MoSn3Se8 (P3m1, trigonal) / r²SCAN+rVV10 / ΔE_f -0.38 eV per atom